Simulation summary

## YScAl₂ [P4/mmm, #123]
r²SCAN results
Y-4d N(EF) per eV per Y atom: 0.50
Sc-3d N(EF) per eV per Sc atom: 0.53
Al-3p N(EF) per eV per Al atom: 0.15

## CaAu₂GaAl [P4/nmm, #129]
r²SCAN results
remark: metallic, and in good metals electrons carry most of the heat
B/G: 3.51
longitudinal sound velocity: 3.68 km s⁻¹
shear wave velocity: 1.67 km s⁻¹
average sound velocity: 1.88 km s⁻¹
Debye temperature: 206 K
κ_min: 0.53 W/m·K